Calculated properties

| compound | symmetry | theory | electron mass in the lightest direction [mₑ] | electron mass in the heaviest direction [mₑ] | electrons' distance to the next band at their edge [eV] | electrons' least distance to the next band, among the states near their edge [eV] | distance from the electrons' edge to the other spin's [eV] | hole mass in the lightest direction [mₑ] |
|---|---|---|---|---|---|---|---|---|
| orthorhombic ordered ZnTe₀.₇₅S₀.₂₅ | Pmm2 | r2SCAN+rVV10 | 0.16 | 0.17 | 1.16 | 1.09 | 0.00 | 0.16 |
| orthorhombic Al₂Ba₃P₄ | Pnma | r2SCAN | 0.68 | 2.42 | 0.19 | 0.02 | 0.00 | 1.14 |